r2SCAN predicts that In<sub>2</sub>BP<sub>2</sub>As (P3m1) has an electronic density of states near the Fermi level (within about 0.2 eV) of 0.047 states/eV per atom, a shear modulus (VRH average) of 20.15 GPa, an E<sub>VRH</sub> of 55.38 GPa, an elastic stiffness coefficient c<sub>11</sub> of 84.17 GPa, an elastic stiffness coefficient c<sub>12</sub> of 70.25 GPa and an elastic stiffness coefficient c<sub>13</sub> of 45.65 GPa. PW91 gives ordered Cd<sub>0.8</sub>Hg<sub>0.2</sub>Te (R3m) a mean atomic volume of 36 Å³/atom. PBE0 predicts that ordered AlAs<sub>0.5</sub>Sb<sub>0.5</sub> (R3m) has a calculated direct gap E<sub>g</sub>,dir of 1.735 eV. revPBE predicts that a nanosheet of niobium(IV) oxide has a vacuum work function of 6.9 eV. SevenNet-l3i5 (machine-learned potential) gives ordered Ge<sub>1.5</sub>Si<sub>1.5</sub>N<sub>4</sub> (R3) a bulk modulus B<sub>0</sub> of 212 GPa. PET-MAD-S 1.6 (machine-learned potential) gives tungsten triselenide (P6/mmm) a bulk modulus B<sub>0</sub> of 71 GPa. MACE-MPA-0 (machine-learned potential) gives HfZr<sub>2</sub>Se<sub>6</sub> (Immm) a mean atomic volume of 23 Å³/atom. rVV10 gives TcNBr (P-6m2) an electronic density of states near the Fermi level (within about 0.2 eV) of 0.811 states/eV per atom.